DFT results

Compound	System	Functional	Remark	Result
isolated slab with 8 metal-atom layers built from bulk P21/c Hf<sub>0.5</sub>Zr<sub>0.5</sub>O<sub>2</sub> in the (-101) orientation	alternating Hf and Zr planes, 3 O per surface per 35 Å² cell replaced by 2 F each	one-shot HSE06 on r²SCAN+rVV10 orbitals and geometries	not checked against measurements; the k-mesh can miss a band edge	energy from the valence band maximum to the vacuum level (average of both surfaces) 9.23 eV; E<sub>vac</sub> − E<sub>CBM</sub> averaged over both faces 3.60 eV; calculated VBM–CBM gap (counting any surface states) 5.63 eV
unsupported ZnO(110) film (NaCl structure, Fm-3m, 9 cation layers)	clean slab	one-shot HSE06 on r²SCAN+rVV10 orbitals and geometries	not checked against measurements; the k-mesh can miss a band edge	energy from the valence band maximum to the vacuum level (average of both surfaces) 6.24 eV; E<sub>vac</sub> − E<sub>CBM</sub> averaged over both faces 4.50 eV; calculated VBM–CBM gap (counting any surface states) 1.73 eV
isolated slab with 8 metal-atom layers built from bulk P21/c ZrO<sub>2</sub> in the (110) orientation	in-plane lattice constants optimized, areas taken before relaxation, unpassivated	one-shot HSE06 on r²SCAN+rVV10 orbitals and geometries	this method missed its lab check; the k-mesh can miss a band edge	bulk-referenced ionization potential (average of the two surfaces) 6.89 eV
a free-standing (001) film of 10 cation layers cut from rutile (P42/mnm) TiO2	2×2 cell, with 4 NH3 taken up on each face per 84 Å² cell	r²SCAN+rVV10	the same calculation in HSE06 missed its lab check; sensitive to the arrangement of H; the k-mesh can miss a band edge	bulk-referenced ionization potential (average of the two surfaces) 3.98 eV
unsupported 8-cation-layer (001) slab cleaved from ferroelectric o-HfO<sub>2</sub> (Pca21)	polar axis: c, substitution: O → 2 F, substitutions per face per cell: 2, cell area: 26 Å², face labels: by as-cut polarization	r²SCAN+rVV10	not checked against measurements; the film left that phase as it relaxed, and what it became depends on the search; the k-mesh can miss a band edge	ionization potential (IP) on the positive-polarization side 7.76 eV; ionization energy (IE) at the face with negative polarization charge 7.76 eV; P+ surface electron affinity 3.15 eV; electron affinity E<sub>vac</sub> − E<sub>C</sub> on the side with negative bound polarization charge 3.15 eV; calculated VBM–CBM gap (counting any surface states) 4.61 eV
free-standing (110)-cut membrane of rutile-structured GeO<sub>2</sub> (P42/mnm) comprising 2 cationic layers	clean slab	one-shot HSE06 on r²SCAN+rVV10 orbitals and geometries	this method missed its lab check; the k-mesh can miss a band edge	bulk-referenced ionization potential (average of the two surfaces) 9.14 eV
free-standing θ-Al<sub>2</sub>O<sub>3</sub>(100) slab (C2/m) with 2 cation layers	indices in the a, b, c = 11.8, 2.9, 5.6 Å setting, adsorbate-free	one-shot HSE06 on r²SCAN+rVV10 orbitals and geometries	not checked against measurements; the k-mesh can miss a band edge	energy from the valence band maximum to the vacuum level (average of both surfaces) 8.22 eV; E<sub>vac</sub> − E<sub>CBM</sub> averaged over both faces 2.06 eV; calculated VBM–CBM gap (counting any surface states) 6.16 eV
isolated slab with 6 metal-atom layers built from bulk P21/c HfO<sub>2</sub> in the (001) orientation	2×1 cell, bare, doped with 2 Gd for Hf and 1 O vacancy per 53 Å² cell, dopants in the outermost cation layer	r²SCAN+rVV10	not checked against measurements; includes a lasting rearrangement of the host; the k-mesh can miss a band edge; 4f levels left out	ionisation potential of the dopant-side surface 6.18 eV; ionization energy (IE) on the side opposite the dopants 7.39 eV; E<sub>EA</sub> at the dopant-side face 2.14 eV; electron affinity of the far surface 3.34 eV; calculated VBM–CBM gap (counting any surface states) 4.05 eV